DFT results

When the reaction O-AlCl(OH)* + H2O → O-Al(OH)2* + HCl (co-reactant's ligand exchange; following O-H* + AlCl3 → O-AlCl2* + HCl and then O-AlCl2* + H2O → O-AlCl(OH)* + HCl; the grafted Al is bonded to one O and one OH of the surface) on α-cristobalite SiO2(101) with 4.9 single silanols per nm² (1.63 nm² cell) is calculated with RPBE//r2SCAN+rVV10 (remark: not checked against measurements), the adsorption energy E_ads of the reactant (negative = exothermic) is -0.49 eV, the reaction energy from separated reactants to separated products is 0.36 eV, the E(adsorbed products before desorption) − E(separated reactants) is 0.09 eV and the desorption energy of the gas-phase product is 0.27 eV.